revPBE predicts that Sn$_{2}$HfTiO$_{6}$ (Amm2, No. 38) (uniaxial [001] strain of +1.2%) has a conduction-band effective mass of 1.02 m_e.

DFT-PBE gives GeSi2O6 (C222) (at 4 GPa) a conduction-band effective mass of 0.55 m_e.

GLLB-SC predicts that barium metaplumbate (BaPbO$_{3}$) (Imma, No. 74) (uniaxial [100] strain of -0.5%) (remark: doubtful: the differences between the cells may be largely numerical noise or rounding) has a conduction-band effective mass of 0.39 m_e.

DFT-r2SCAN predicts that a sheet of HSnPO3 (+2.25% uniaxial strain in its plane, at right angles to a shortest lattice vector) has a conduction-band effective mass of 1.67 m_e.

optB88-vdW predicts that MgZn$_{5}$O$_{6}$ (P31m, No. 157) ((0001)-plane biaxial strain: -2.25%, cell clamped out of plane) has a conduction-band effective mass of 0.20 m_e.

DFT-PBEsol gives BaPbTi$_{2}$O$_{6}$ (Pmm2, No. 25) (remark: doubtful) a conduction-band effective mass of 0.67 m_e.

DFT-PBEsol gives K$_{2}$SbNbO$_{6}$ (Pmm2, No. 25) a conduction-band effective mass of 0.25 m_e.

PBE+D3(BJ) predicts that Zn$_{5}$SSe$_{4}$ (R3m, No. 160) has a conduction-band effective mass of 0.12 m_e.

DFT (LDA) predicts that HfZr$_{2}$TiO$_{8}$ (C222, No. 21) ((001)-plane biaxial strain: -3%, cell clamped out of plane) has a conduction-band effective mass of 0.67 m_e.

optB88-vdW predicts that Sn4SSe2Te (Pm) has a conduction-band effective mass of 0.40 m_e.

revPBE+D3(BJ) predicts that CsRbGe2Cl6 (Pm) has a conduction-band effective mass of 1.33 m_e.

DFT-PBE gives GeSiO$_{4}$ (Cmmm, No. 65) (P = 6 GPa) a conduction-band effective mass of 0.34 m_e.

DFT-PBE predicts that Sn$_{2}$GeSiO$_{8}$ (P2/m, No. 10) ((001)-plane biaxial strain: +2.25%, cell clamped out of plane) has a conduction-band effective mass of 0.18 m_e.

PBEsol+D3 gives Cu2InAlSe4 (P-3m1) a conduction-band effective mass of 0.30 m_e.

DFT-PBE gives HfSn$_{2}$GeO$_{8}$ (Cmm2, No. 35) a conduction-band effective mass of 0.26 m_e.

DFT-PBE predicts that bismuth disulfide (BiS$_{2}$) (C2/m, No. 12) (uniaxial [100] strain of -1.6%) has a conduction-band effective mass of 0.35 m_e.

DFT-PBEsol predicts that Sr3HfSn2O9 (Cmmm) has a conduction-band effective mass of 0.30 m_e.

PW91 gives Mg$_{2}$CdZnO$_{4}$ (P4/mmm, No. 123) (remark: doubtful: the gap is so narrow that the bands may be inverted) a conduction-band effective mass of 0.19 m_e.

DFT-PBE predicts that GaScBN$_{3}$ (P3m1, No. 156) (constrained to the GaAlBN$_{3}$ lattice) has a conduction-band effective mass of 0.85 m_e.

DFT (LDA) gives tungsten disulfide (WS$_{2}$) (P6$_{3}$/mmc, No. 194) ((0001)-plane biaxial strain: +3.6%, cell clamped out of plane) a conduction-band effective mass of 0.41 m_e.

DFT-PBE predicts that Ge$_{5}$SiN$_{8}$ (F-43m, No. 216) (uniaxial [001] strain of +1%) has a conduction-band effective mass of 0.39 m_e.

DFT (LDA) predicts that SnZrS$_{4}$ (P-3m1, No. 164) has a conduction-band effective mass of 0.46 m_e.

DFT-r2SCAN predicts that SrCaTi$_{2}$O$_{6}$ (P4/mmm, No. 123) has a conduction-band effective mass of 0.59 m_e.

GFN1-xTB (tight binding) gives Ge5Si9 (C2) (+1.6% biaxial strain in the (001) plane, other dimensions held) a conduction-band effective mass of 0.36 m_e.

DFT-PBE predicts that Sb4GaVO10 (Cm) (remark: doubtful) has a conduction-band effective mass of 3.29 m_e.

DFT-PBEsol gives HInO2 (Pmn21) (+1.5% uniaxial strain along [001]) a conduction-band effective mass of 0.23 m_e.

rev-vdW-DF2 predicts that beta-tin selenide (Cmcm, No. 63) (remark: doubtful: the gap is so narrow that the bands may be inverted) has a conduction-band effective mass of 0.19 m_e.

PBEsol+U gives Pb$_{2}$HfSnO$_{6}$ (I4mm, No. 107) a conduction-band effective mass of 0.31 m_e.

GFN1-xTB (tight binding) predicts that rock-salt silver bromide (Fm-3m, No. 225) has a conduction-band effective mass of 0.60 m_e. Experiment gives it an electron mass of 0.29 m_e (weighted average over directions).

WC gives MgCdZnO$_{3}$ (P3m1, No. 156) (uniaxial [1-100] strain of -0.75%) a conduction-band effective mass of 0.19 m_e.

DFT-PBEsol predicts that GaAl$_{3}$S$_{6}$ (R-3, No. 148) has a conduction-band effective mass of 0.23 m_e.

GLLB-SC predicts that wurtzite boron phosphide (P6$_{3}$mc, No. 186) has a conduction-band effective mass of 0.35 m_e. In experiments on BP (zincblende, F-43m), the electron mass is 0.67 m_e (300 K).